First-principles data

We ran r2SCAN+rVV10//rev-vdW-DF2 on MoO(NH2)Cl* → MoO(HCl)(NH)* on the Mo/N-terminated β-Mo2N(001) surface (remark: this method puts whole depositions too far uphill) and found that its energy of reaction with all species adsorbed separately is 2.04 eV.
We ran RPBE on a fully strained (unrelaxed in-plane) epitaxial Rh layer on Ta(110) (remark: the same calculation in r2SCAN+rVV10 missed its lab check on wetting) and found that its formation energy per atom of monolayer 1 relative to the unstrained bulk metal (negative = wetting) is -0.89 eV, its ΔEf (ML 2) per atom vs. unstrained bulk metal is 0.71 eV, its ΔEf (ML 3) per atom vs. unstrained bulk metal is 0.20 eV, its change in surface free energy from the first ML at 0 K, with the metal chemical potential set to the bulk metal is -1.81 J/m², its energy released per atom on forming the first monolayer from free gas-phase atoms (positive if exothermic) is 5.88 eV and its ΔE_bury per atom (first ML beneath one substrate layer) is 0.46 eV.
We ran CCSD(T)//ωB97X-D3(BJ) on the H⁺ + NO3⁻ ion-pair channel of gas-phase HNO3 under electron impact (parent molecule: nitric acid) (remark: not checked against measurements) and found that its reaction threshold energy from thermochemistry at 0 K is 14.01 eV.
We ran detailed balance with unit sticking on r2SCAN+rVV10//rev-vdW-DF2 on W((CH3)3CN)2(N(CH3)2)2 adsorbed on W(110) (remark: the same calculation in rev-vdW-DF2 missed its lab check on binding energies) and found that its log10 k_des(200 °C) in s⁻¹ is -32.0, its log10 k_des(300 °C) in s⁻¹ is -22.3 and its log10 k_des(400 °C) in s⁻¹ is -15.5.
When an O atom (neighbours Ga at 1.89 Å (which has 4 O), Ga at 1.91 Å (3 O), Ga at 2.02 Å (5 O); 3.48 Å from the defect) at an O vacancy (charge +1; the missing O was bonded to 3 Ga; nearest metals Ga at 2.0 Å, Ga at 2.0 Å, Ga at 2.4 Å, In at 3.4 Å and Ga at 3.7 Å) in amorphous In-Ga oxide (In:Ga = 1:1) is calculated with HSE06 on r2SCAN geometries (remark: a learned potential made the glass; it may ionize in a larger cell; this form is never the stable one in HSE06), the local s spin magnetization inside the PAW sphere is 0.006 electrons and the p-orbital spin population in the atom's PAW sphere is 0.038 electrons.
When an O atom (neighbours Zn at 2.01 Å (which has 4 O), Zn at 2.02 Å (4 O), In at 2.07 Å (4 O), Zn at 2.13 Å (5 O); 2.55 Å from the defect) at an O vacancy (charge 0; the missing O was bonded to 3 In and 2 Zn; nearest metals In at 1.5 Å, Zn at 2.2 Å, Zn at 2.3 Å, In at 2.6 Å and In at 2.6 Å) in amorphous indium-zinc oxide (1:5 In:Zn) is calculated with r2SCAN ΔSCF (remark: not checked against measurements; a learned potential made the glass), the O 1s binding energy relative to the average for oxygen in the defect-free film is 0.32 eV.
We ran harmonic transition-state theory on rev-vdW-DF2 on the step in which adsorbed CH3N(C)CH2CN(CH3)CH3 and adsorbed O react to give adsorbed CH3N(C)CH2CN(CH2)CH3 and adsorbed OH on Ni(111) (remark: this method missed its lab check on barriers) and found that its base-10 logarithm of the per-site forward rate constant in s⁻¹ at 200 °C and unit coverages is 0.1, its base-10 logarithm of the per-site forward rate constant in s⁻¹ at 300 °C and unit coverages is 2.6, its base-10 logarithm of the per-site forward rate constant in s⁻¹ at 400 °C and unit coverages is 4.3 and its base-10 logarithm of the per-site reverse rate constant in s⁻¹ at 300 °C and unit coverages is 3.1.
We ran r2SCAN+rVV10 on butanal adsorbed on amorphous HfO2 with 6.7 OH per nm² (1.19 nm² cell) (remark: one patch of a glass that a learned potential made) and found that its nearest-neighbour distance from the molecule's O to surface Hf is 2.38 angstrom and its net QTAIM (Bader) charge of the adsorbed species is 0.00 e.
We ran r2SCAN on r2SCAN+rVV10 geometries on one CH4 molecule in a-SiO2 with OH:Si = 1:6 (Si36O75H6 cell) (lowest-energy solute site in one amorphous cell, centred 3.3 Å from the nearest atom of the solute-free host, minimum solute–host separation r(H–O) = 2.73 Å) (remark: not checked against measurements; the glass is a bond-switching model) and found that its incorporation energy relative to the isolated gas species (negative if bound) is -0.12 eV.
When the gas-phase dissociation AlFCl⁺ → AlF⁺ + Cl is calculated with ωB97M-V//ωB97X-D3(BJ) (remark: not checked against measurements), the energy of dissociation at 0 K is 4.37 eV.
When the W_Zr defect in HfZrO4 (space group Cmmm, orthorhombic) is calculated with DD-RSH-CAM (remark: this charge state isn't settled), the nearest-neighbor W-O distance (charge state -1) is 2.13 angstrom, the off-centre displacement of the W atom at charge -1 is 0.00 angstrom, the nearest-neighbor W-O distance (charge state -2) is 2.10 angstrom and the off-centre displacement of the W atom at charge -2 is 0.11 angstrom.
We ran r²SCAN on diffusion of interstitial N in α-Al2O3 (path: the lowest for long-range travel, charge -3) (remark: not checked against measurements) and found that its ΔP_min, lowest principal value of the transition-state elastic dipole tensor less the orientational average of the ground-state one (P > 0 for expansion) is -6.0 eV, its middle principal value of the elastic dipole difference between the transition state and the orientational average of the ground state, positive for expansion is 2.7 eV and its largest principal value of the saddle-point elastic dipole tensor relative to the orientationally averaged ground-state dipole tensor (positive for lattice expansion) is 11.6 eV.
When K adatom on a free-standing 1H-WSe2 monolayer containing a single top-layer Se vacancy (at the site where it settles coming from above, 80 atoms per repeat unit of the sheet) is calculated with HSE06+rVV10 on r2SCAN+rVV10 geometries, the HOMO level, with the atom-side vacuum level as zero is -4.29 eV and the LUMO energy referenced to vacuum at the atom-bearing face is -3.19 eV.
We ran r²SCAN on an O atom (bonded to 1 In and 2 Ga; 3.91 Å from the defect) at interstitial H (charge -1; as H on metal; nearest metals Ga at 1.6 Å, In at 2.2 Å, Ga at 3.0 Å, Zn at 3.0 Å and Ga at 3.3 Å) in amorphous In-Ga-Zn oxide (In:Ga:Zn = 2:3:1) (remark: not checked against measurements; a learned potential made the glass; usually not the lowest form at this charge; includes a lasting rearrangement of the glass; without the cell's charged background, about 0.2 eV higher per unit of positive charge; with the core hole its sign may differ) and found that its O 1s XPS binding energy shift (initial-state approximation) referenced to the mean of all O sites in the defect-free film is -0.10 eV and its defect-induced initial-state shift in the O 1s binding energy of the same atom is -0.27 eV.
When the CH3N(CH2)CHCHN(CH3)CH3* → CH3N(CH2)CHCHN(CH2)CH3* + H* step on the Ni-terminated δ-Ni2Si(100) slab (axes b < a < c) is calculated with harmonic transition-state theory on rev-vdW-DF2 (remark: this method missed its lab check on barriers), the log10 k_fwd (s⁻¹) at 200 °C is 7.4, the log10 k_fwd (s⁻¹) at 300 °C is 8.4, the log10 k_fwd (s⁻¹) at 400 °C is 9.0 and the base-10 logarithm of the per-site reverse rate constant in s⁻¹ at 300 °C and unit coverages is 8.3.
When Hf0.5Zr0.5O2, tetragonal, S.G. P42/nmc, cation sites 3.12% Mg and 3.12% W (cell and ions relaxed to zero stress, single Hf15Zr15MgWO64 SQS cell) is calculated with GGA-PBEsol (remark: not checked against measurements; the cell is held, and may deform if free; the atoms moved further after the cell was relaxed, which leaves some stress), the average ion-clamped dielectric constant ε∞ is 5.36.